Simulation summary

Within r²SCAN on r²SCAN+rVV10 geometries, a t-Hf0.5Zr0.5O2 (101) slab in vacuum (P42/nmc, 6 cation layers) (indexed on a 3.6 × 3.6 × 5.2 Å cell, Hf and Zr in alternate planes, with 2 H2O taken up on each face, doped with 1 La for Hf and 1 interstitial H per 45 Å² cell, dopants in the outermost cation layer at the face with the higher vacuum level before doping) (remark: not checked against measurements; sensitive to the arrangement of H) is found to have a vacuum-level offset relative to its undoped value (high-E_vac face minus low-E_vac face, labelled prior to doping) of -0.91 eV. a free-standing (111) film of 6 cation layers cut from polar orthorhombic (Pca21) ZrO2 (polar axis c, with 1 × (OH⁻ added on the positive face and H⁺ added on the negative face), doped with 2 Al for Zr and 1 O vacancy per 46 Å² cell, dopants in the outermost cation layer at the polarization's positive face) was studied in r²SCAN+rVV10 (remark: not checked against measurements; includes a lasting rearrangement of the host; sensitive to the arrangement of H), where its dopant-induced shift in the vacuum-level step ΔE_vac (P+ surface minus P− surface) equals 0.77 eV. Within r²SCAN on r²SCAN+rVV10 geometries, a free-standing (111) film of 6 cation layers cut from polar orthorhombic (Pca21) HfO2 (polar axis c, with 1 × (OH⁻ added on the positive face and H⁺ added on the negative face), doped with 1 Al for Hf and 1 interstitial H per 45 Å² cell, dopants in the outermost cation layer at the polarization's positive face) (remark: not checked against measurements; sensitive to the arrangement of H) is found to have a dopant-induced shift in the vacuum-level step ΔE_vac (P+ surface minus P− surface) of 0.15 eV.